At the rev-vdW-DF2//r²SCAN+rVV10 level, the reaction H(g) → H(surface) on clean rutile SnO2(110) surface with 14.0 H nm⁻² adsorbed (1.29 nm² slab cell) (remark: not checked against measurements; a rebuilt layer, which a real surface needn't reach; electrons probably enter the slab's conduction band, so it's sensitive to the cell and method; sensitive to the slab's thickness) shows a mean energy of reaction for building up this coverage from zero of -2.94 eV.
At the HSE06//r²SCAN+rVV10 level, the reaction OH(surface) + 1/2 Cl2(g) → Cl(surface) + 1/2 O2(g) + 1/2 H2(g) on SrO-terminated, hydroxylated and reconstructed tetragonal SrTiO3(001) surface with two-Sr-bridging OH and lattice OH, after exchanging 3.3 OH per nm² for Cl (1.21 nm² slab cell) (remark: not checked against measurements) shows a mean energy of reaction for building up this coverage from zero of 0.66 eV.
According to r²SCAN+rVV10, the reaction 1/2 O2(g) → O(surface) on initially clean cubic TaN(100) after adsorption of 20.8 O atoms per nm² (0.77 nm² slab cell) (remark: not checked against measurements; a rebuilt layer, which a real surface needn't reach; r2SCAN+rVV10's magnetism here may be an artefact; the slab may be too thin; the starting surface has a lower form) has a mean energy of reaction for building up this coverage from zero of -4.39 eV and a coverage-averaged reaction energy, 15.6 nm⁻² → this coverage of -4.45 eV.
According to HSE06//r²SCAN+rVV10, the reaction H(g) → H(surface) on Ge(111), with one H on each top Ge atom, after adsorbing 6.4 H per nm² (1.25 nm² cell) (remark: r2SCAN+rVV10 missed its lab check on metals; a rebuilt layer, which a real surface needn't reach) has a mean energy of reaction for building up this coverage from zero of -2.07 eV.
According to RPBE//r²SCAN+rVV10, the reaction 1/2 I2(g) → I(surface) on ZrN(100) slab, initially bare, with I surface coverage of 2.4 atoms per square nanometre (0.84 nm² slab cell) (remark: not checked against measurements) has a mean energy of reaction for building up this coverage from zero of -1.95 eV and a coverage-averaged reaction energy, 1.2 nm⁻² → this coverage of -1.76 eV.
At the r²SCAN+rVV10 level, the reaction 1/2 H2(g) → H(surface) on initially bare 4H-SiC(11-20), after adsorbing 14.9 H per nm² (1.07 nm² cell) (remark: this method missed its lab check on metals) shows a mean energy of reaction for building up this coverage from zero of -1.30 eV and a coverage-averaged reaction energy, 11.2 nm⁻² → this coverage of -1.32 eV.
At the RPA@PBEsol//r²SCAN+rVV10 level, the reaction 1/2 H2(g) → H(surface) on initially bare GaN(10-10), after adsorbing 2.0 H per nm² (0.99 nm² cell) (remark: not checked against measurements) shows a mean energy of reaction for building up this coverage from zero of -0.87 eV.
At the r²SCAN+rVV10 level, the reaction 1/2 Br2(g) → Br(surface) on Br/CoSi2(111) (Si-Co-Si trilayer termination) at 12.8 Br nm⁻², from the clean surface (1.10 nm² slab cell) (remark: not checked against measurements; a rebuilt layer, which a real surface needn't reach) shows a mean energy of reaction for building up this coverage from zero of -1.49 eV and a coverage-averaged reaction energy, 8.2 nm⁻² → this coverage of -0.63 eV.
According to RPBE//r²SCAN+rVV10, the reaction Cl(g) → Cl(surface) on initially unpassivated silicon (111), 2×2 adatom model with rest atoms, after adsorbing 5.2 chlorine atoms per nm² (1.53 nm² slab cell) (remark: r2SCAN+rVV10 missed its lab check on metals; a rebuilt layer, which a real surface needn't reach) has a mean energy of reaction for building up this coverage from zero of -3.55 eV.